DFT results

With SevenNet-0 (machine-learned potential), we obtain for Ge3Si2C (P3m1) (remark: doubtful: it relaxed to a cell whose proportions differ from the given one's by over 8%) a formation enthalpy of 0.3 eV per atom. Calculations on MnFe3Pt3Ni (Pmm2) with SevenNet-0 (machine-learned potential) yield a formation enthalpy of -0.2 eV per atom. Calculations on Be3Cd3SeTe5 (P3m1) with MACE-MPA-0 (machine-learned potential) yield a formation enthalpy of -0.4 eV per atom. Calculations on Ga7P2N4Sb (R3m) with DFT-PBEsol yield a formation enthalpy of -0.2 eV per atom. With DFT-r2SCAN, we obtain for SrP2 (P21/m) a formation enthalpy of -0.9 eV per atom. With r2SCAN+D3(BJ), we obtain for InPbS3 (C2/m) a formation enthalpy of -0.4 eV per atom. Calculations on Ti2TaVN2 (P4mm) with DFT (LDA) yield a formation enthalpy of -1.4 eV per atom. With BEEF-vdW, we obtain for La2Mn2Al2C (C2/m) (spins ferromagnetic) (remark: doubtful: it includes the strain energy of another functional's geometry) a formation enthalpy of -0.2 eV per atom. Calculations on CsRb2Au3Sb2 (R-3m) with PET-OMat-S (machine-learned potential) yield a formation enthalpy of -0.5 eV per atom. With DFT (LDA), we obtain for C4H4S2 (P21) a formation enthalpy of 0.2 eV per atom. With DFT-HSE06, we obtain for Fe2Sn (P63/mmc) (remark: doubtful: it includes the strain energy of another functional's geometry) a formation enthalpy of 0.3 eV per atom. With vdW-DF, we obtain for V5CuFe4 (P4/mmm) (remark: doubtful: it includes the strain energy of another functional's geometry) a formation enthalpy of 0.0 eV per atom. With DFT-PBEsol, we obtain for Co2PdPtNi5 (P-1) (P-1-ordered, unlike-pair fraction 0%) (remark: doubtful: it relaxed to a cell whose proportions differ from the given one's by over 8%) a formation enthalpy of 0.0 eV per atom. With GAM, we obtain for Mg5PdIn (P4/mmm) a formation enthalpy of 0.0 eV per atom. Calculations on CaSiS3 (Pm-3m) with DFT-HSE06 yield a formation enthalpy of -0.8 eV per atom. Calculations on TaMnPd6 (P4/mmm) with DFT-r2SCAN yield a formation enthalpy of -0.5 eV per atom.